Within PBE force theorem, Li2TcI6 [C2/m] (transition: Néel) is found to have a Weiss constant θ from force-theorem Jij of -106 K, a magnon bandwidth W (force theorem) of 19 meV and a force-theorem magnon velocity of 14.3 km/s.
Within r²SCAN, Ac₄BiO₄Br [C2/m] is found to have an enthalpy of formation of -3.11 eV atom⁻¹.
the Ni-Ga compound Ni₉Ga₇ [Pm-3m] was studied in r²SCAN, where its cell volume per atom equals 11.7 Å³/atom.
Within HSE06, the potassium magnesium aluminum fluoride KMgAlF₆ [F-43m] is found to have a calculated direct band gap of 9.85 eV.
Within r²SCAN, Th2Ta6O19 [P63/mcm] is found to have a calculated VBM–CBM gap of 3.78 eV.
SrP2O4F4 [C2/c] was studied in r2SCAN+rVV10, where its enthalpy of formation equals -2.96 eV atom⁻¹.
Within r2SCAN+D4, ScTeI [Pmmn] is found to have a cell volume per atom of 34.2 Å³/atom.
the cesium cobalt fluoride CsCoF₄ [P4/mbm] was studied in r2SCAN+U, where its volumetric mass density equals 4.58 g/cc and its E_hull (compound itself excluded from the hull) equals -34 meV atom⁻¹.
the rubidium iron oxide Rb₂Fe₅O₈ [C2] was studied in r²SCAN, where its total magnetic moment per atom equals 0.27 μ_B/atom.
Within HSE06, the calcium tungsten oxide CaWO₄ [P2/c] is found to have a calculated VBM–CBM gap of 4.97 eV.
Within r²SCAN, the copper fluoride CuF₃ [I4/mcm] is found to have a largest site-resolved magnetic moment of 1.09 μB, a saturation magnetization of 0.00 T and a min(E_non-FM) − EFM of -385 meV per magnetic atom.
Within r²SCAN, KLiBe2H6 [C2] is found to have a cell volume per atom of 10.9 Å³/atom.
the lithium chromium molybdenum oxide Li₄Cr₃Mo₅O₁₆ [Cm] was studied in r2SCAN+U, where its enthalpy of formation equals -2.15 eV atom⁻¹.
the Y-Rh-Pt-Ga compound Y₂RhPtGa₂ [Pmn2₁] was studied in PBE, where its shear modulus of elasticity equals 34.6 GPa and its Young's modulus E equals 94 GPa.
CaHgSn [P63/mmc] was studied in r2SCAN+rVV10, where its volumetric mass density equals 7.44 g/cc, its cohesive energy (E_coh) equals 2.69 eV atom⁻¹ and its electronic DOS g(EF) equals 0.214 per eV per atom.
Within HSE06, Rb₃SeS₂ [P31m] is found to have a calculated VBM–CBM gap of 2.27 eV.